Calculated properties

Crystal; Symmetry; Case; Method; Remark; Principal ²⁹Si hyperfine value (smallest in size) [MHz]; Principal ²⁹Si hyperfine value (middle in size) [MHz]; Principal ²⁹Si hyperfine value (largest in size) [MHz]
Si (elemental silicon); -; Li-Au pair (Li_i–Au_Si), charge -1, spin 1/2, about C1 symmetry, nucleus: Si with 3 Si at 2.32 to 2.36 Å, 1 Au at 2.41 Å and 1 Li at 2.69 Å, 3.81 Å from the atom with the most spin; HSE06 hybrid DFT; "rough, as it's sensitive to the k-mesh; the isotropic part lacks core polarization"; -21.1; -22.1; -44.2
4H-carborundum; P6_3mc; Mo interstitial (Mo_i), 4H polytype, charge +2, spin 1, about Cs symmetry, nucleus: Si with 4 C at 1.86 to 1.88 Å, 3.97 Å from the atom with the most spin; HSE06 hybrid DFT; "the ground state is unsure; the isotropic part lacks core polarization"; 6.03; 6.22; 6.76